Within HSE06 (partly with r2SCAN force constants) + T-matrix and Boltzmann transport, a Li_Si center in beta-SiC (q = -1, 2 unpaired spins, without phonon-carrier scattering) (remark: the same calculation in r2SCAN missed its lab check on dopants that give free carriers; the defect's scattering is probably a little low; leaves out scattering by the defect's spin or reorientation; may not be converged in the phonon mesh; rough, as its electronic state depends on the k-points) is found to have a threshold defect concentration (lowering the lattice thermal conductivity at 300 K by 10%) of 4.8e+18 cm⁻³ and a threshold defect concentration (lowering the lattice thermal conductivity at 300 K by 50%) of 7.3e+19 cm⁻³.
Within r2SCAN + T-matrix and Boltzmann transport, a Gd_In center in ZnInGaO₄ (zinc indium gallium oxide) in R3m, No. 160 (charge-neutral defect, ordered configuration, averaged over crystal directions) (remark: this method missed its lab check; the real, disordered material conducts heat much less well) is found to have a threshold defect concentration (lowering the lattice thermal conductivity at 300 K by 10%) of 1.1e+20 cm⁻³.
Within PBEsol (partly with r2SCAN force constants) + T-matrix and Boltzmann transport, a Ge_Al center in AlSb (aluminum antimonide) (net charge -1, off-centre Ge in the optimised geometry, akin to an interstitial with an adjacent vacancy, scattering by mobile carriers omitted) (remark: the same calculation in r2SCAN missed its lab check on dopants that give free carriers; the defect's scattering is probably a little low; from a small supercell, whose images affect the defect strongly) is found to have a threshold defect concentration (lowering the lattice thermal conductivity at 300 K by 10%) of 2.8e+18 cm⁻³ and a threshold defect concentration (lowering the lattice thermal conductivity at 300 K by 50%) of 4.5e+19 cm⁻³.
A Ru_Al center in B3 AlP (+1 charge state, excluding phonon scattering by free carriers) was studied in HSE06 (partly with r2SCAN force constants) + T-matrix and Boltzmann transport (remark: the same calculation in r2SCAN missed its lab check on dopants that give free carriers; the defect's scattering is probably a little low), where its threshold defect concentration (lowering the lattice thermal conductivity at 300 K by 10%) equals 5.7e+18 cm⁻³ and its threshold defect concentration (lowering the lattice thermal conductivity at 300 K by 50%) equals 8.4e+19 cm⁻³.
A vanadium-on-Mg substitution in MgO (magnesium oxide) (q = +1, 2 unpaired spins, without phonon-carrier scattering) was studied in r2SCAN + T-matrix and Boltzmann transport (remark: this method missed its lab check on dopants that give free carriers; the defect's scattering is probably a little low; leaves out scattering by the defect's spin or reorientation), where its threshold defect concentration (lowering the lattice thermal conductivity at 300 K by 10%) equals 9.3e+19 cm⁻³.
A Siᵢ center in β-Ga₂O₃ (+4 charge state, excluding phonon scattering by free carriers, isotropic average) was studied in r2SCAN + T-matrix and Boltzmann transport (remark: this method missed its lab check on dopants that give free carriers; the defect's scattering is probably a little low; rough, as a distortion around the defect is nearly unstable), where its threshold defect concentration (lowering the lattice thermal conductivity at 300 K by 10%) equals 6.3e+18 cm⁻³ and its threshold defect concentration (lowering the lattice thermal conductivity at 300 K by 50%) equals 1e+20 cm⁻³.
Within HSE06 (partly with r2SCAN force constants) + T-matrix and Boltzmann transport, a Pb_In center in InAs (indium arsenide) (+1 charge state, excluding phonon scattering by free carriers) (remark: the same calculation in r2SCAN missed its lab check on dopants that give free carriers; the defect's scattering is probably a little low) is found to have a threshold defect concentration (lowering the lattice thermal conductivity at 300 K by 10%) of 1.7e+19 cm⁻³ and a threshold defect concentration (lowering the lattice thermal conductivity at 300 K by 50%) of 3.3e+20 cm⁻³.
A Cu_Zn center in ZnO (zinc oxide) (q = +1, 2 unpaired e⁻, directional avg., excl. free-carrier scattering) was studied in r2SCAN + T-matrix and Boltzmann transport (remark: this method missed its lab check on dopants that give free carriers; the defect's scattering is probably a little low; leaves out scattering by the defect's spin or reorientation; the change in the bonds probably reaches beyond the atoms calculated; sensitive to a small gap between the defect's levels), where its threshold defect concentration (lowering the lattice thermal conductivity at 300 K by 10%) equals 4.6e+19 cm⁻³ and its threshold defect concentration (lowering the lattice thermal conductivity at 300 K by 50%) equals 6.4e+20 cm⁻³.
A Zn_C center in diamond (C) (neutral defect with 2 unpaired electrons) was studied in PBEsol (partly with r2SCAN force constants) + T-matrix and Boltzmann transport (remark: the same calculation in r2SCAN missed its lab check; leaves out scattering by the defect's spin or reorientation; rough, as its spin state depends on the k-points), where its threshold defect concentration (lowering the lattice thermal conductivity at 300 K by 10%) equals 3.3e+17 cm⁻³ and its threshold defect concentration (lowering the lattice thermal conductivity at 300 K by 50%) equals 8.4e+18 cm⁻³.
A Mo_Si center in Si (q = -1, 1 unpaired spin, without phonon-carrier scattering) was studied in r2SCAN + T-matrix and Boltzmann transport (remark: this method missed its lab check on dopants that give free carriers; leaves out scattering by the defect's spin or reorientation; sensitive to a small gap between the defect's levels), where its threshold defect concentration (lowering the lattice thermal conductivity at 300 K by 10%) equals 3.4e+18 cm⁻³ and its threshold defect concentration (lowering the lattice thermal conductivity at 300 K by 50%) equals 7e+19 cm⁻³.
Within HSE06 (partly with r2SCAN force constants) + T-matrix and Boltzmann transport, a H_Se center in ZnSe (zinc selenide) (+1 charge state, H displaced from the lattice site on relaxation, without phonon–carrier scattering) (remark: the same calculation in r2SCAN missed its lab check on dopants that give free carriers; the defect's scattering is probably a little low) is found to have a threshold defect concentration (lowering the lattice thermal conductivity at 300 K by 10%) of 9e+18 cm⁻³ and a threshold defect concentration (lowering the lattice thermal conductivity at 300 K by 50%) of 1.2e+20 cm⁻³.
Within HSE06 (partly with r2SCAN force constants) + T-matrix and Boltzmann transport, a Ni_In center in bixbyite In₂O₃ (In site of S₆ symmetry, q = -1, 2 unpaired e⁻, no free-carrier scattering) (remark: the same calculation in r2SCAN missed its lab check on dopants that give free carriers; the defect's scattering is probably a little low; leaves out scattering by the defect's spin or reorientation) is found to have a threshold defect concentration (lowering the lattice thermal conductivity at 300 K by 10%) of 3.8e+20 cm⁻³.